DFT results

With GGA-PBE, we obtain for ordered In₀.₄Ga₀.₄Al₀.₂As in R3m, #160 (uniaxial strain ε = -1% along [11̄00]) an avg. transverse strain εT of 0.250 %.
With GGA-PBEsol, we obtain for zircon-type ScPO4 in I41/amd (-1.5% uniaxial strain along [110]) an avg. transverse strain εT of 0.533 %.
With GGA-PBEsol, we obtain for SrFeCO₂ in P4/mmm, #123 (uniaxial strain ε = -3% along [001]) an avg. transverse strain εT of 0.555 %.
Calculations on In3Ga5N4As4 in P3m1 (+1.5% uniaxial strain along [1-100]) with GGA-PBE yield an avg. transverse strain εT of -0.438 %.
With GGA-PBEsol, we obtain for Pb2FeNbO6 in P4/mmm (+0.8% uniaxial strain along [001]) an avg. transverse strain εT of -0.173 %.
With GGA-PBE, we obtain for Ti2CrN3 in P-3m1 (+3% uniaxial strain along [0001]) an avg. transverse strain εT of -0.673 %.
Calculations on CrNiTe₂ in P3̄m1, #164 (uniaxial strain ε = +3% along [112̄0]) with GGA-PBEsol yield an avg. transverse strain εT of -0.961 %.
With r²SCAN, we obtain for ordered Hf₀.₅Zr₀.₅N in P3̄m1, #164 (uniaxial strain ε = -0.75% along [112̄0]) an avg. transverse strain εT of 0.154 %.
Calculations on Co₅Cu in P6̄2m, #189 (uniaxial strain ε = +2.4% along [11̄00]) with GGA-PBEsol (remark: doubtful) yield an avg. transverse strain εT of -0.735 %.
With r²SCAN, we obtain for In₂NSb in R3m, #160 (uniaxial strain ε = -1.5% along [112̄0]) an avg. transverse strain εT of 0.470 %.
With GGA-PBE, we obtain for Zr₃Ti₄N₇ in R3m, #160 (uniaxial strain ε = -1.5% along [0001]) an avg. transverse strain εT of 0.433 %.
Calculations on LaYAl2O6 in R32 (+0.5% uniaxial strain along [0001]) with GGA-PBE yield an avg. transverse strain εT of -0.088 %.
With GGA-PBE, we obtain for HfCo₆Ge₆ in P6/mmm, #191 (uniaxial strain ε = -1.6% along [11̄00]) an avg. transverse strain εT of 0.362 %.
With GGA-PBEsol, we obtain for tetragonal barium metatitanate (uniaxial strain ε = +2.4% along [110]) an avg. transverse strain εT of -0.753 %.
With GGA-PBE, we obtain for ordered Sn₀.₂Si₀.₃Ge₀.₅ in R3m, #160 (uniaxial strain ε = -0.75% along [0001]) an avg. transverse strain εT of 0.127 %.
With GGA-PBEsol, we obtain for Cu2MnGaSe4 in I-4 (-1% uniaxial strain along [001]) an avg. transverse strain εT of 0.430 %.